{"formula": "InGaZnO₄ (amorphous, low density, 5.24 g/cm³)", "case": "Zn atom (neighbours O at 1.88, 1.90 and 1.91 Å; nearest metal Zn at 2.79 Å; 2.65 Å from the defect) at an O vacancy (charge +2; the missing O was bonded to 1 In, 1 Ga and 1 Zn; nearest metals In at 2.2 Å, Zn at 2.7 Å, Ga at 2.8 Å, Zn at 3.0 Å and Zn at 3.2 Å)", "xc": "LAK ΔSCF on r2SCAN geometries", "remark": "not checked against measurements; a learned potential made the glass; without the cell's charged background, about 0.2 eV higher per unit of positive charge", "Zn 2p core-level binding energy shift relative to the Zn average in the defect-free film [eV]": 0.24}
{"formula": "quartz (silica)", "sg": "P3₂21", "case": "point defect C_Si, charge -1, spin 1/2, about C1 symmetry, nucleus: O with 1 C at 1.36 Å and 1 Si at 1.63 Å, 1.36 Å from the atom with the most spin, the higher in isotropic coupling's size of 2 such", "xc": "r2SCAN on HSE06 geometries", "remark": "this charge is never the stable one; in a test radical the isotropic part was over 25% off the all-electron value", "isotropic ¹⁷O HFCC [MHz]": -13.4, "anisotropic part b of the ¹⁷O hyperfine interaction (A∥ = a_iso + 2b) [MHz]": -17.0}